SevenNet-0 (machine-learned potential) run on ordered Hf₀.₅Ti₀.₅N (space group No. 187) finished: lowest optical-branch frequency at the BZ center (negative for an imaginary mode) = 162.6 cm⁻¹